{"formula": "wurtzite GaN", "sg": "P6_3mc", "case": "interstitial Rh (Rh_i), net spin 2 μB at charge +1 and 1 μB at charge 0", "xc": "DFT-r2SCAN", "mass-weighted atomic displacement between the relaxed +1 and 0 charge states [amu^½ Å]": 11.41, "largest shift in atomic position between the relaxed +1 and 0 charge states [Å]": 0.94}
{"formula": "fluorinated β-Ga2O3(010) with 11.6×10¹⁴ F/cm²", "case": "ligand transfer F* + Al(CH3)3 → CH3* + AlF(CH3)2, which hands CH3 to a top Ga atom (originally bonded to 3 F and 2 O), 1.37 nm² cell", "xc": "HSE06-D3(BJ)//r2SCAN+rVV10", "remark": "not checked against measurements; the surface is metastable, as it has a lower form", "reaction energy from the separated reactants to the separated products [eV]": -1.35, "energy of the adsorbed products relative to the separated reactants, before desorption [eV]": -2.89, "desorption energy of the gaseous reaction product [eV]": 1.54}